Calculated properties

Task: estimate the LDA+U result for Ag1 Al3 Pr1 (I4mm, No. 107).
Answer: net magnetic moment μ 0.4 μB per atom

Task: estimate the PBEsol result for Au3 Cu1 Ni2 Sn6 (P-31m, No. 162).
Answer: V/N 20 Å³ per atom

Task: estimate the PBEsol+DMFT result for Al2 C2 Cr1 Hf3 (P3m1, No. 156).
Answer: highest long-lived on-site d-electron moment in the paramagnetic (PM) phase 0.666 μ_B, largest instantaneous d-shell magnetic moment 2.099 μ_B and quasi-particle mass in units of the bare band mass 1.359

Q: What does r²SCAN give for Co1 Cs5 O2 Se1 (P4/mmm, No. 123)?
A: The G_VRH is 8.31 GPa, the Hill-averaged Young's modulus is 22.02 GPa, the elastic stiffness c11 is 36.43 GPa, the elastic stiffness c12 is 8.52 GPa, the elastic stiffness c13 is 14.71 GPa and the elastic stiffness c33 is 41.09 GPa.

Q: What does HSE06 give for Ba1 Li1 S1 Se2 Y1 (Cmcm, No. 63)?
A: The calculated smallest valence-to-conduction band gap at the same k-point is 2.692 eV.

Q: What does HSE06 give for K2 Se5 (C2/m, No. 12) (external pressure of 1 GPa)?
A: The a is 10.48 Å, the cell parameter along the b axis is 8.234 Å, the c-axis length is 5.067 Å, the mass density is 3.982 g/cm³, the mean nearest-neighbour distance is 2.669 Å and the d_min(Se–first shell) is 2.353 Å.

Q: What does PBEsol give for F5 In2 Pd1 (P4/mmm, No. 123)?
A: The n at 193 nm is 1.325 and the 193 nm extinction coefficient is 1.535.

Q: What does PET-OMat-S (machine-learned potential) give for In3NP2 (P3m1)?
A: The B_0 is 69 GPa.

Task: estimate the EAM (force field) result for Au2 Fe4 Pt1 (Cmmm, No. 65).
Answer: min. optical phonon freq. at Γ (imag. as negative) 28.88 cm⁻¹

Task: estimate the MACE-MPA-0 (machine-learned potential) result for ordered K0.5Na0.5Sr0.5Ca0.5Cl3 (R3, No. 146).
Answer: elastic stiffness c44 11.61 GPa, VRH Poisson's ratio 0.313, longitudinal wave velocity of the polycrystalline aggregate 3.963 km/s, polycrystalline transverse sound velocity 2.067 km/s and Debye temperature from elastic constants 219.3 K

Task: estimate the PBEsol result for Pt3Ni7 (Amm2).
Answer: calculated electronic band gap 0.0 eV

Q: What does PBEsol give for Co1 Ni9 Pt2 (P-3m1, No. 164) (-1% isotropic strain within the (0001) plane)?
A: The V/N is 11 Å³ per atom.